Simulation summary

interfacial B at coincident Mo(110)/w-AlN(000-1) (N-terminated), most stable site, one solute atom per 0.84 nm², matched at 6:5 surface cells, rotated by 19.5°, AlN strained by 1.4% and -0.6% by r²SCAN (remark: an idealized interface, with no sites tried inside the AlN) => distance from the B solute to the nearest Mo atom 2.17 angstrom, QTAIM charge of the B solute -0.89 e, Voronoi cell volume of the B solute 11.9 Å3
asymmetric 22.6° grain boundary (13 -11 3)/(7 13 -9) (Σ13) in fcc Cu by LAK + Landauer transport (remark: the same calculation in r2SCAN missed its lab check; a form of nearly equal energy has another resistance) => resistance-area product 0.187 fΩ m², mean reflection coefficient for electrons arriving from the (13 -11 3) grain 19.2 %, mean reflection coefficient for electrons arriving from the (7 13 -9) grain 15.9 %, Landauer–Büttiker conductance per unit area 0.9403 ×10¹⁵ S/m²
free-standing rutile (P42/mnm) GeO2(110) slab with 2 cation layers, bare by LDA on r2SCAN+rVV10 geometries (remark: not checked against measurements) => surface energy γ (mean of both faces) 1.10 J m-2, energy relative to bulk rutile (P42/mnm) 612.4 meV per cation, unsigned vacuum potential jump ΔV_vac between opposite faces 0.00 eV
alpha-quartz O2Si, defect pair of an Al substitutional on Si and a C substitutional on O (AlSi–CO), charge +1, atom: O with 1 C at 1.29 Å and 1 Si at 1.74 Å, 1.3 Å from the defect by r2SCAN ΔSCF (remark: such values missed their lab check) => O 1s XPS chemical shift relative to the defect-free host 2.71 eV, O 1s BE shift due to initial-state effects, relative to the perfect lattice 3.38 eV, final-state relaxation contribution to the O 1s BE shift from the perfect-lattice value -0.67 eV
ferroelectric LiO3Ta, Cu substitutional on Li (CuLi), with the pure elements as reservoirs by rev-vdW-DF2 with HSE06 band edges (remark: not checked against measurements) => formation energy ΔEf with the Fermi level at the center of the bandgap 3.53 eV, lowest-formation-energy charge state at midgap 0.00 e
SiCl2N(CH3)2 adsorbed on the Si-terminated Mo3Si(110) surface by rev-vdW-DF2 (remark: this method missed its lab check) => formation energy, gas references CH4, NH3, SiH4, HCl and H2 -1.98 eV
gas-phase reaction ZrCl4(NH3) → ZrCl4 + NH3 by a collision-limit estimate on CCSD(T)//PBE0-D3(BJ) (remark: not checked against measurements) => upper bound on log10(k∞/s⁻¹) at 200 °C 6.7, upper bound on log10(k∞/s⁻¹) at 300 °C 8.5, upper bound on log10(k∞/s⁻¹) at 400 °C 9.7
single gas-phase pair of neutral He and Cs atoms, lowest electronic state found, classical scattering by the repulsive part of the potential, by centre-of-mass energy by scalar-relativistic Hartree-Fock (remark: not checked against measurements) => transport cross section at 100 eV 2.10 Å², transport cross section at 300 eV 1.02 Å², transport cross section at 1000 eV 0.395 Å², transport cross section at 3000 eV 0.146 Å²
single gas-phase pair of neutral He and Hg atoms, lowest electronic state found, relative to the separate atoms by scalar-relativistic r2SCAN (remark: not checked against measurements) => interaction energy at a separation of 0.35 Å 736.1 eV, interaction energy at a separation of 0.4 Å 521.0 eV, interaction energy at a separation of 0.45 Å 376.1 eV, interaction energy at a separation of 0.5 Å 276.6 eV, interaction energy at a separation of 0.6 Å 157.6 eV, interaction energy at a separation of 0.7 Å 95.24 eV
amorphous SiO2 network averaging 1/6 OH group per Si atom (model stoichiometry Si36O75H6), one H2O molecule by transition-state theory on PBE0-D3(BJ) on r2SCAN+rVV10 geometries (remark: not checked against measurements; the glass is a bond-switching model; may hold only below about 10^1 Pa; uncertain by an order of magnitude or more; a real film may be far more permeable; in some cells a lower path may be missing) => log10 P (P in mol m⁻¹ s⁻¹ Pa⁻¹, dilute gas, 25 °C, median of 5 cells) -20.7
aqueous cleavage of the B-O bond of [B(OH)F2-OSiH3]⁻ (a cluster model of borosilicate glass) by water, 3 further explicit waters, in pure water, an alternative to the lowest path found, dissociative path by LC-ωPBE-D3(BJ)/SMD//B3LYP-D4 (remark: this method missed its lab check; rough, as a constrained structure stands in for a saddle) => Gibbs energy of activation at 25 °C taken as the largest increase from the reactants or any preceding minimum 114.4 kJ/mol
ZrO2(-111) (monoclinic, clean surface), O atom (bonded to H and C, and to Zr of the surface; donating an H bond to O) of intact adsorbed MeOH, coverage 0.75 per nm² by r2SCAN ΔSCF on r2SCAN+rVV10 geometries (remark: not checked against measurements) => shift in oxygen 1s binding energy from that of oxygen bonded to hydrogen and carbon in methanol vapour -1.31 eV, initial-state part of the O 1s shift (relative to O bonded to H and C in gaseous MeOH) 1.09 eV, final-state (screening) part of the O 1s shift (relative to O bonded to H and C in gaseous MeOH) -2.40 eV
wurtzite AlN [P63mc], vacancy of Al, net spin 2 μB at charge -1 and 1 μB at charge -2 by HISS => configuration coordinate displacement ΔQ for the -1/-2 transition 1.25 amu^½ Å, largest single-atom relaxation between charge states -1 and -2 0.12 angstrom
loss of one H atom from adsorbed CH3NH2 to the surface, forming CH3NH* and H*, on Si-terminated TiSi2 (C54) (111) by r2SCAN+rVV10//rev-vdW-DF2 (remark: the same calculation in rev-vdW-DF2 missed its lab check) => barrier height from the adsorbed reactant to the transition state 0.85 eV, ETS relative to the gas-phase reactant -0.08 eV
Ni3Si [Pm-3m], 1/6[11-2](111) slip, between atomic planes 2.00 Å apart by r²SCAN (remark: not checked against measurements) => maximum restoring stress, relaxation along the plane normal only 9.62 GPa, generalized stacking fault energy (GSFE) at the end of the slip path, relaxed only normal to the fault plane 709 mJ/m²
aqueous cleavage of the Si-O bond of Si(OSiH3)2F-OSiH3 (a cluster model of SiO2) by water (helped by NH4⁺), 3 further explicit waters, etchant at 1 mol/L, associative path by ωB97M-V/C-PCM//B3LYP-D4 (remark: this method missed its lab check) => Gibbs energy of activation at 25 °C taken as the largest increase from the reactants or any preceding minimum 81.7 kJ/mol, log10 of the pseudo-first-order Eyring rate constant per bond in s⁻¹ at 25 °C and 1 mol/L etchant -1.5
3C-CSi, defect pair of a C monovacancy and a H interstitial (V_C–H_i), 3C polytype, charge 0, spin 1/2, about C2v symmetry, nucleus: C with 4 Si at 1.89 Å, 1.89 Å from the atom with the most spin, mean of 2 alike by HSE06 => smallest-magnitude principal component of the carbon-13 HFC tensor 21.7 MHz, middle principal component of the carbon-13 HFC tensor (ordered by magnitude) 22.0 MHz, A(¹³C) principal value (largest in magnitude) 35.7 MHz, core spin-polarisation contribution to the ¹³C Fermi contact term -4.21 MHz
4-atom Bi cluster on the bare α-Al2O3(0001) surface, lowest form found, unreacted with the surface by r2SCAN+rVV10 (remark: this method missed its lab check) => Eb = [n E_adatom/slab − E_cluster/slab − (n − 1) E_slab]/n 1.39 eV, energy cost of splitting off one atom as an isolated adatom 1.89 eV, average energy per atom needed to remove all atoms of the cluster from the surface to vacuum as free atoms 2.28 eV, ΔE of fission into supported clusters of size 2 and 2 1.84 eV
tetragonal (P42/nmc) Hf0.5Zr0.5O2 with Er on 6.25% of the cation sites and compensating vacancies on 1.56% of the O sites, clamped to the polar phase's (111) plane at 0% biaxial strain, in its own lowest orientation, one quasi-random Hf15Zr15Er2O63 cell by r2SCAN+rVV10 => mass density ρ 8.360 g cm⁻³, effective polar optical phonon frequency 205 cm-1
180° domain wall on (110) in ferroelectric orthorhombic Pca2_1 Hf0.5Zr0.5O2 with Y substituted for Hf at the wall, with the tetragonal pattern reversed and the polar layers in register, cations ordered in planes that alternate along c, charge -1, defect at (0, 0, 0) of the non-polar parent's cell, one defect per 74 Å² of wall, wall moving with oxygen crossing the cation plane by LDA on r2SCAN+rVV10 geometries (remark: not checked against measurements; depends on the cell's width; uncorrected for its images' field, which can attract the wall) => ΔE_barrier for the DW to pass the defect, overall, easier direction 0.299 eV, maximum cumulative energy rise as the domain wall passes the defect, harder direction 0.338 eV
the reaction Ir(Cp)* → Ir* + (Cp)* on Al/Ir-terminated IrAl(110) by r2SCAN+rVV10//rev-vdW-DF2 (remark: the same calculation in rev-vdW-DF2 missed its lab check; DFT didn't follow the whole path) => barrier height from the adsorbed reactant to the transition state 1.67 eV
amorphous In-Ga-Zn oxide (In:Ga:Zn = 1:1:4), O atom (neighbours Ga at 1.82 Å (which has 4 O), Zn at 1.92 Å (4 O), In at 2.15 Å (4 O); 2.68 Å from the defect) at an O vacancy (charge +2; the missing O was bonded to 2 Ga and 1 Zn; nearest metals Zn at 2.6 Å, Ga at 3.0 Å, Zn at 3.1 Å, Ga at 3.1 Å and In at 3.1 Å) by LAK with a full core hole on r2SCAN geometries (remark: such values missed their lab check; a learned potential made the glass; includes a lasting rearrangement of the glass) => oxygen K-edge absorption threshold shift ΔE relative to the same atom in the absence of the defect -0.30 eV, O K-edge absorption centroid shift relative to the same atom without the defect -0.07 eV
gas-phase ligand exchange Ni(CH2CHCH2)Cp + AlI3 → NiCpI + Al(CH2CHCH2)I2 by CCSD(T)//ωB97X-D3(BJ) (remark: not checked against measurements; a large T1 diagnostic) => ΔrH(298 K) 88.1 kJ/mol
HfO2:Ba (Pca2₁, 3.12% cation-site substitution, 1.56% of O sites vacant for charge balance), clamped to the polar phase's (001) plane at -2% biaxial strain, in its own lowest orientation, one quasi-random Hf31BaO63 cell by r2SCAN+rVV10 (remark: not checked against measurements) => film energy relative to the polar orthorhombic phase (Pca2_1) film -23.2 meV per formula unit
180° domain wall on (100) in ferroelectric orthorhombic Pca2_1 Hf0.5Zr0.5O2 with Ti substituted for Hf at the wall, with the tetragonal pattern reversed and the polar layers in register, cations ordered in planes that alternate along c, charge 0, defect at (0, 0, 0) of the non-polar parent's cell, one defect per 51 Å² of wall, wall moving with oxygen crossing the cation plane by r2SCAN+rVV10 (remark: not checked against measurements) => energy barrier for moving the defect-free domain wall over the same wall area 0.112 eV
ZrO2:La,Ce (antipolar Pbca, La = 6.25% of cations, Ce = 3.12% of cations, compensating V_O = 1.56% of O sites), stress-free, one quasi-random Zr29La2CeO63 cell by HSE06 on r2SCAN+rVV10 geometries (remark: not checked against measurements) => top of the occupied states relative to that of the polar Pca2_1 phase, anion-aligned -0.07 eV, CBO with respect to the polar Pca21 phase, aligned at the anions -0.02 eV
Ag3Sn [Pmmn], shear displacement by [001] across the (010) plane, between atomic planes 2.40 Å apart, axes b < c < a by RPBE on r2SCAN geometries (remark: not checked against measurements) => unstable stacking fault energy γ_usf with relaxation only normal to the slip plane 403 mJ/m²
gaseous AlMe(NH2)2, name: diamido(methyl)aluminium by r2SCAN-D4//ωB97X-D3(BJ) (remark: this method's mean absolute error is over its lab check's limit) => vertical ionization energy 8.66 eV
gas-phase reaction SiHMe(OEt)2 → SiH(OEt)2 + Me by ωB97M-V//PBE0-D3(BJ) => bond dissociation energy at 298 K (as an enthalpy) 406.2 kJ/mol, ΔGr at 298 K and 1 bar 355 kJ/mol, ΔGr at 500 K and 1 bar 320 kJ/mol, ΔGr at 700 K and 1 bar 286 kJ/mol
free-standing monolayer 2H-WS2 with W replacing S next to a vacancy of S in the opposite S plane by rev-vdW-DF2 (remark: not checked against measurements) => energy to form the neutral defect with chemical potentials fixed at those of bcc W and α-S 9.27 eV, E_form of the neutral defect, W-rich 6.78 eV, E_form of the neutral defect, S-rich 11.76 eV
electron-induced loss of a singly charged chlorine cation from gas-phase SiCl3(OSiH3) leaving neutral SiCl2(OSiH3) and 2 free electrons by CCSD(T)//ωB97X-D3(BJ) (remark: not checked against measurements) => thermochemical threshold at 0 K 17.73 eV
amorphous multicomponent oxide with In, Ga and Zn cations in a mole ratio of 1:2:1, O atom (neighbours Ga at 1.87 Å (which has 4 O), In at 2.11 Å (5 O), In at 2.22 Å (6 O), In at 2.58 Å (4 O); 2.07 Å from the defect) at an O vacancy (charge 0; the missing O was bonded to 3 In and 1 Ga; nearest metals In at 1.3 Å, Ga at 2.0 Å, In at 2.4 Å, In at 2.5 Å and Zn at 3.1 Å), 1 eV broadening, energy scale calibrated to ZnO's measured peak by r2SCAN with half a core hole (remark: such values missed their lab check; a learned potential made the glass) => oxygen K-edge XAS onset (0.25 Mb cross-section threshold) 531.64 eV, O K-edge XAS centroid (528–548 eV) 538.56 eV, O K-edge XAS peak position (1st of 3 peaks) 533.6 eV, energy of the 2nd of 3 peaks in the O K-edge XANES 537.3 eV, position of the 3rd of 3 oxygen K-edge X-ray absorption peaks 540.1 eV